First-principles data

compound & system & theory & remark & result \\
\hline
SiHCl3 on clean Si0.5Ge0.5(100), p(2×2) reconstruction with asymmetric (buckled) dimers & undissociated, 0.82 molecules/nm² & RPBE-D3//r2SCAN+rVV10 & the same calculation in r2SCAN+rVV10 missed its lab check; one random arrangement of the alloy; at best metastable, as a reacted form is lower in r2SCAN+rVV10 & adsorption energy (negative if bound) -0.35 eV \\
WF6 adsorbed on bare monoclinic ZrO2(-111) & coverage 0.75 per nm², intact & RPA+rSE@PBEsol//r2SCAN+rVV10 & not checked against measurements; at best metastable, as a reacted form is lower in r2SCAN+rVV10 & adsorption energy (negative if bound) -2.25 eV \\
WCl5 on mixed F/NH-terminated β-Si3N4(0001), 6.0 F and 6.0 NH per nm² & undissociated, 0.67 molecules/nm² & RPBE-D3//r2SCAN+rVV10 & not checked against measurements & adsorption energy (negative if bound) -0.49 eV \\
Al(NMe2)3 adsorbed on a free monolayer of MoS2 & undissociated, 0.72 molecules/nm² & RPBE-D3//r2SCAN+rVV10 & not checked against measurements; counts from the monomer, though the vapour can be largely dimers & adsorption energy (negative if bound) -0.86 eV \\
WF6/α-cristobalite SiO2(101), single-silanol density 4.9 nm⁻² & undissociated, 0.61 molecules/nm² & CCSD(T)-corrected RPA+rSE//r2SCAN+rVV10 & not checked against measurements & adsorption energy (negative if bound) -0.31 eV \\
Hf(OMe)4 adsorbed on Ru(0001), with a full layer of H in fcc hollows & undissociated, 0.99 molecules/nm² & r2SCAN+rVV10 & not checked against measurements; counts from the monomer, though the vapour can be largely dimers & adsorption energy (negative if bound) -0.81 eV \\
MoI3 on Mo(110) & - & rev-vdW-DF2 & this method missed its lab check; a bond is so stretched that an adsorbate may be little more than its pieces; some starts fell apart, so it may be short-lived & adsorption energy E_ads (negative = bound) -7.20 eV; formation energy relative to Mo(s), HI(g) and H2(g) -6.32 eV \\
C2H4 on the silicon-terminated (021) surface of C49-phase TiSi2 (lattice parameters a < c < b) & - & r2SCAN+rVV10//rev-vdW-DF2 & the same calculation in rev-vdW-DF2 missed its lab check & adsorption energy E_ads (negative = bound) -1.41 eV; ΔE_form (ref. CH4(g) and H2(g)) 1.21 eV \\
NH adsorbed on bare Rh(111) & coverage 1.01 per nm², intact & vdW-DF2 & the same calculation in r2SCAN+rVV10 missed its lab check & adsorption energy (negative if bound) -4.07 eV \\
ZnEt2 adsorbed on bare monoclinic HfO2(-111) & undissociated, 0.76 molecules/nm² & RPA+rSE@PBEsol//r2SCAN+rVV10 & not checked against measurements & adsorption energy (negative if bound) -1.65 eV \\
SnH4 adsorbed on the hydroxylated (0001) surface of α-Al2O3, with 15.3 bridging OH groups per nm² & undissociated, 0.73 molecules/nm² & ωB97M-V//r2SCAN+rVV10 & not checked against measurements & adsorption energy (negative if bound) -0.43 eV \\
atomic O adsorbed on bare rutile GeO2(110) & θ = 0.93 nm⁻² & HSE06-D3//r2SCAN+rVV10 & not checked against measurements; depends on the slab's thickness & adsorption energy (negative if bound) -1.46 eV; ΔE_ads relative to ½ O2(g) 1.25 eV \\
pyrrole adsorbed on Si(100)-(2×1), with one OH and one H on each dimer, and every OH on the same side of the row & undissociated, 0.85 molecules/nm² & RPBE-D3//r2SCAN+rVV10 & not checked against measurements & adsorption energy (negative if bound) -0.56 eV \\
AlMe3 adsorbed on hydroxylated wurtzite ZnO(0001), with 5.6 bridging OH per nm² & undissociated, 0.92 molecules/nm² & HSE06-D3//r2SCAN+rVV10 & not checked against measurements; partly dissociated, with a bond stretched by over 18%; the slab has an unscreened polarization field; counts from the monomer, though the vapour can be largely dimers; at best metastable, as a reacted form is lower in r2SCAN+rVV10; a bond of the surface opens & adsorption energy (negative if bound) -2.34 eV \\
SiH(NMe2)3 adsorbed on bare rutile SnO2(110) & undissociated, 0.78 molecules/nm² & HSE06-D3//r2SCAN+rVV10 & not checked against measurements; depends on the slab's thickness; at best metastable, as a reacted form is lower in r2SCAN+rVV10 & adsorption energy (negative if bound) -2.50 eV \\
HBr adsorbed on bare Cu(111) & coverage 1.14 per nm², intact & RPA@PBEsol//r2SCAN+rVV10 & not checked against measurements; at best metastable, as a reacted form is lower in r2SCAN+rVV10 & adsorption energy (negative if bound) -0.10 eV \\
SiCl2I2 adsorbed on Si-terminated TiSi(210) (axes b < c < a) & - & RPBE//rev-vdW-DF2 & the same calculation in rev-vdW-DF2 missed its lab check; an adsorbate has partly split; some starts fell apart, so it may be short-lived & adsorption energy E_ads (negative = bound) -0.50 eV; formation energy (gas-phase reference states: HCl, SiH4, HI, H2) -3.00 eV \\
SiCl3OC(CH3)(CHC(CH3)(O)) adsorbed on Co/Si-terminated CoSi(100) & - & optB88-vdW//rev-vdW-DF2 & the same calculation in rev-vdW-DF2 missed its lab check; a lower, chelated state may have been missed & adsorption energy E_ads (negative = bound) -2.23 eV; ΔEf (references: CH4(g), H2O(g), SiH4(g), HCl(g), H2(g)) 0.05 eV \\
adsorbed SiBr2Cl2 on Si-terminated tetragonal MoSi2(112) & - & r2SCAN+rVV10//rev-vdW-DF2 & the same calculation in rev-vdW-DF2 missed its lab check & adsorption energy E_ads (negative = bound) -0.51 eV; formation energy (gas-phase reference states: HCl, SiH4, HBr, H2) -3.73 eV \\
AlMe2Cl adsorbed on amorphous Si2N2O with 1.7 NH2, 3.4 OH and 3.4 NH per nm² & undissociated, 0.85 molecules/nm² & ωB97M-V//r2SCAN+rVV10 & not checked against measurements; one small patch, and a learned potential made the glass; counts from the monomer, though the vapour can be largely dimers; the surface is metastable, as it has a lower form & adsorption energy (negative if bound) -1.60 eV \\
Al(EtCp)I2 adsorbed on Al/Co-terminated CoAl(110) & - & rev-vdW-DF2 & this method missed its lab check; a bond is so stretched that an adsorbate may be little more than its pieces; some starts fell apart, so it may be short-lived & adsorption energy E_ads (negative = bound) -4.11 eV; energy of formation from Al(s), CH4(g), HI(g) and H2(g) 0.83 eV \\
SiO adsorbed on Si-terminated CoSi2(111) & - & r2SCAN+rVV10//rev-vdW-DF2 & the same calculation in rev-vdW-DF2 missed its lab check & adsorption energy E_ads (negative = bound) -2.85 eV; formation energy (gas-phase references: H2O, SiH4, H2) -1.09 eV \\
atomic Cl adsorbed on bare tetragonal W2N(001), of the β-Mo2N type & θ = 0.68 nm⁻² & RPBE & the same calculation in r2SCAN+rVV10 missed its lab check; the surface is metastable, as it has a lower form & adsorption energy (negative if bound) -3.88 eV; ΔE_ads relative to ½ Cl2(g) -2.58 eV \\
AlMe3 adsorbed on bare Ge(111), with adatoms and rest atoms (2×2) & coverage 0.60 per nm², intact & RPBE-D3//r2SCAN+rVV10 & the same calculation in r2SCAN+rVV10 missed its lab check; counts from the monomer, though the vapour can be largely dimers; at best metastable, as a reacted form is lower in r2SCAN+rVV10 & adsorption energy (negative if bound) -0.76 eV \\
AsH3 adsorbed on 4H-SiC(0001) with monolayer H termination of the top Si atoms & undissociated, 1.02 molecules/nm² & rev-vdW-DF2//r2SCAN+rVV10 & not checked against measurements & adsorption energy (negative if bound) -0.14 eV \\
AlH2(CH2CHCH2) on Al/Ir-terminated IrAl(110) & - & r2SCAN+rVV10//rev-vdW-DF2 & the same calculation in rev-vdW-DF2 missed its lab check; a bond is so stretched that an adsorbate may be little more than its pieces & adsorption energy E_ads (negative = bound) -4.26 eV; formation energy relative to Al(s), CH4(g) and H2(g) 0.25 eV \\
surface ring cyclo[C(CHCH3)CHCHCHCH] on Si-terminated IrSi(011) (in the setting with b < a < c) & - & rev-vdW-DF2 & this method missed its lab check & adsorption energy E_ads (negative = bound) -2.26 eV; ΔE_form (ref. CH4(g) and H2(g)) 6.02 eV \\
atomic nitrogen adsorbate on unpassivated RuAl(110) & θ = 1.00 nm⁻² & RPBE & the same calculation in r2SCAN+rVV10 missed its lab check & adsorption energy (negative if bound) -5.60 eV; ΔE_ads relative to ½ N2(g) -0.54 eV \\
SiH3(NMe2) adsorbed on TiN(111), with a full layer of NH in the places of the next N & undissociated, 1.08 molecules/nm² & RPA@PBEsol//r2SCAN+rVV10 & not checked against measurements; an idealized termination & adsorption energy (negative if bound) -0.38 eV \\
CF2 on clean Co(0001) & undissociated, 1.19 molecules/nm² & r2SCAN+rVV10 & this method missed its lab check; at best metastable, as a reacted form is lower in r2SCAN+rVV10 & adsorption energy (negative if bound) -2.39 eV \\
Al(CH3CH(CH2)CH3)2I surface species on the Al-terminated (110) facet of Al3Ta & - & r2SCAN+rVV10//rev-vdW-DF2 & the same calculation in rev-vdW-DF2 missed its lab check; some starts fell apart, so it may be short-lived & adsorption energy E_ads (negative = bound) -1.84 eV; energy of formation from Al(s), CH4(g), HI(g) and H2(g) 2.86 eV \\
Si3H8 adsorbed on Ni/Si-terminated NiSi(111) precovered with 2.6 Si per nm² & 1.16 nm² cell & r2SCAN+rVV10//rev-vdW-DF2 & the same calculation in rev-vdW-DF2 missed its lab check on clean surfaces & adsorption energy E_ads (negative = bound) -0.49 eV \\